{"compound": "GaAs", "system": "N–vacancy complex (N_As–V_Ga), charge -1, spin 1, about Cs symmetry, nucleus: As with 4 Ga at 2.45 to 2.49 Å, 4.09 Å from the atom with the most spin, mean of 2 alike", "method": "r2SCAN on HSE06 geometries", "quadrupole coupling eQVzz/h of ⁷⁵As [MHz]": 12.8, "net spin on the atom (in its Voronoi cell) [electrons]": 0.043}
{"compound": "diamond cubic Si", "space_group": "Fd-3m", "system": "As on Si's site next to Pt on Si's site, charge -1, spin 1, about C3v symmetry, nucleus: As with 3 Si at 2.37 Å and 1 Pt at 2.42 Å, part of the defect, 2.42 Å from the atom with the most spin", "method": "r2SCAN on HSE06 geometries", "remark": "the ground state is unsure; sensitive to the k-mesh", "quadrupole coupling eQVzz/h of ⁷⁵As [MHz]": -111, "net spin on the atom (in its Voronoi cell) [electrons]": 0.023}
{"compound": "α-quartz SiO2", "space_group": "P3221", "system": "As on Si's site next to P on Si's site, charge -1, spin 1/2, about C1 symmetry, nucleus: As with 3 O at 1.82 to 2.07 Å, part of the defect and with the most spin", "method": "PBEsol on HSE06 geometries", "remark": "this charge is never the stable one", "quadrupole coupling eQVzz/h of ⁷⁵As [MHz]": -236, "net spin on the atom (in its Voronoi cell) [electrons]": 0.646}
{"compound": "AlN", "system": "As on the N site (As_N), charge +3, spin 1/2, about C1 symmetry, nucleus: As with 1 N at 1.97 Å and 4 Al at 2.28 to 2.53 Å, part of the defect and with the most spin", "method": "PBEsol on HSE06 geometries", "quadrupole coupling eQVzz/h of ⁷⁵As [MHz]": -343, "net spin on the atom (in its Voronoi cell) [electrons]": 0.440}
{"compound": "4H-SiC", "space_group": "P6_3mc, No. 186", "system": "As–vacancy complex (As_Si–V_C), 4H polytype, charge +2, spin 1/2, on the hexagonal site of C and the hexagonal site of Si, about C3v symmetry, nucleus: As with 3 C at 1.95 Å, part of the defect and with the most spin", "method": "PBEsol on HSE06 geometries", "quadrupole coupling eQVzz/h of ⁷⁵As [MHz]": -70.3, "net spin on the atom (in its Voronoi cell) [electrons]": 0.202}
{"compound": "ZnO", "system": "As on the Zn site (As_Zn), charge +2, spin 1/2, about C3v symmetry, nucleus: As with 4 O at 1.79 to 1.86 Å, part of the defect and with the most spin", "method": "PBEsol on HSE06 geometries", "remark": "this charge is never the stable one", "quadrupole coupling eQVzz/h of ⁷⁵As [MHz]": -13.5, "net spin on the atom (in its Voronoi cell) [electrons]": 0.176}
{"compound": "GaN", "system": "As on the N site (As_N), charge +1, spin 1/2, about C1 symmetry, nucleus: As with 4 Ga at 2.28 to 2.36 Å, part of the defect and with the most spin", "method": "DD-PBE0 on HSE06 geometries", "quadrupole coupling eQVzz/h of ⁷⁵As [MHz]": 225, "net spin on the atom (in its Voronoi cell) [electrons]": 0.374}
{"compound": "monoclinic HfO2", "space_group": "P2_1/c, No. 14", "system": "As on the Hf site (As_Hf), charge -2, spin 1/2, about C1 symmetry, nucleus: As with 2 O at 1.85 to 1.86 Å, part of the defect and with the most spin", "method": "r2SCAN on HSE06 geometries", "remark": "this charge is never the stable one", "quadrupole coupling eQVzz/h of ⁷⁵As [MHz]": -265, "net spin on the atom (in its Voronoi cell) [electrons]": 0.596}